compound & space group & case & functional & remark & result \\
\hline
Sc5Ti3N8 & R-3m & - & r2SCAN meta-GGA & - & per-axis rms displacement of Sc atoms from equilibrium at 0 K 0.037 Å; per-axis rms displacement of Ti atoms from equilibrium at 0 K 0.039 Å; per-axis rms displacement of N atoms from equilibrium at 0 K 0.050 Å \\
monoclinic Ga$_{2}$BaAs$_{2}$ & #14 & - & r2SCAN+rVV10 & - & calculated bandgap energy 1.5 eV \\
Ta2NbO7F & Cmmm & electrons & r2SCAN with spin–orbit coupling & - & maximum power factor divided by relaxation time at 300 K 11 ×10¹⁰ W/(m K² s); maximum power factor divided by relaxation time at 600 K 27 ×10¹⁰ W/(m K² s); maximum power factor divided by relaxation time at 900 K 43 ×10¹⁰ W/(m K² s) \\
orthorhombic Cr$_{3}$YBa$_{2}$O$_{7}$ & #47 & absolute temperature 600 K & r2SCAN+U & - & cubic anharmonic force as a percentage of the harmonic force at classical thermal displacements 22; percent 4-phonon contribution to τ⁻¹ of heat-carrying phonons 10; 100 × κ$_{C}$/(κ$_{P}$ + κ$_{C}$) 17 \\
hexagonal Ba$_{12}$Cl$_{5}$F$_{19}$ & #189 & - & r2SCAN meta-GGA & signs depend on the cell's orientation & SHG tensor component d$_{11}$ 0.13 pm/V \\
LiCo2O4 & P2/m & - & r2SCAN+U & - & r.m.s. amplitude of vibration of lithium parallel to the a axis at 298 K 0.207 Å; square root of the b-axis mean-square displacement of Li at 298 K 0.118 Å; √⟨u_c²⟩ of Li at 298 K 0.130 Å; r.m.s. amplitude of vibration of cobalt parallel to the a axis at 298 K 0.051 Å; square root of the b-axis mean-square displacement of Co at 298 K 0.050 Å; √⟨u_c²⟩ of Co at 298 K 0.073 Å \\
monoclinic NbSe$_{2}$Br$_{2}$ & #12 & - & r2SCAN+rVV10 & without LO-TO splitting & top zone-centre optical mode 347 cm^-1 \\
tetragonal RuLi$_{2}$F$_{6}$ & #136 & absolute temperature 300 K & r2SCAN meta-GGA & - & phononic part of the thermal conductivity for heat flow along the crystallographic a axis 3.2 W m-1 K-1; LTC along the b-axis 3.2 W m-1 K-1; κ$_{L}$ along c 2.7 W m-1 K-1 \\
orthorhombic MgBaO$_{2}$ & #63 & - & r2SCAN meta-GGA & - & specific heat c$_{v}$ at 298 K 0.426 J/g·K \\
tetragonal SrSiAs$_{2}$ & #122 & - & r2SCAN+rVV10 and r2SCAN & - & maximum e$_{33}$ over all directions 0.92 C/m2; maximum d$_{33}$ over all directions 26.5 pC/N; max. piezo charge constant d (shear mode) 109 pC/N; magnitude of the hydrostatic piezoelectric strain constant 0.0 pC/N; highest longitudinal piezoelectric coefficient g 135 mV m/N; largest electromechanical coupling k_t² 7.1 % \\
cubic NbCsN$_{2}$ & #227 & - & HSE06 hybrid DFT & - & ion-clamped dielectric constant 6.09; index of refraction (n) 2.47; Δn 0.000; normal-incidence reflectance below the band gap 0.179; electronic part of the polarisability (α$_{el}$) 13.2 Å³ per formula unit \\
ilmenite-type zinc tin trioxide & - & - & r2SCAN meta-GGA & - & temperature derivative of the conduction band minimum energy at 300 K without thermal expansion -0.21 meV/K; ZPR_c at fixed lattice constants -116 meV; CBM renormalization at 300 K without thermal expansion -149 meV \\
MgMn2Ge4O12 & C2 & - & r2SCAN+U and HSE06 & signs depend on the cell's orientation & piezoelectric polarisation per unit strain, e$_{14}$ 0.01 C/m2; piezoelectric polarisation per unit strain, e$_{16}$ 0.13 C/m2; piezoelectric polarisation per unit strain, e$_{21}$ 0.50 C/m2; piezoelectric polarisation per unit strain, e$_{22}$ 0.36 C/m2; piezoelectric polarisation per unit strain, e$_{23}$ -0.07 C/m2; piezoelectric polarisation per unit strain, e$_{25}$ -0.12 C/m2 \\
Ag6Mo2O7ClF3 & P3m1 & electrons & r2SCAN with spin–orbit coupling & - & Seebeck coefficient (1e+18 cm⁻³ doping, 300 K) -474 μV K⁻¹; Seebeck coefficient (1e+19 cm⁻³ doping, 300 K) -279 μV K⁻¹; Seebeck coefficient (1e+20 cm⁻³ doping, 300 K) -110 μV K⁻¹; Seebeck coefficient (1e+21 cm⁻³ doping, 300 K) -20 μV K⁻¹ \\
SrZn(CN2)2 & Cmcm & - & r2SCAN meta-GGA & has imaginary modes & ion-clamped dielectric constant 3.38; index of refraction (n) 1.84; Δn 0.524; normal-incidence reflectance below the band gap 0.087; electronic part of the polarisability (α$_{el}$) 12.1 Å³ per formula unit; highest polar LO phonon frequency 2247 cm^-1 \\
monoclinic Ba$_{2}$HOAt & #12 & - & r2SCAN+rVV10 & - & average on-site harmonic force constant for barium 94 N/m; average on-site harmonic force constant for oxygen 82 N/m; average on-site harmonic force constant for hydrogen 39 N/m; average on-site harmonic force constant for astatine 31 N/m \\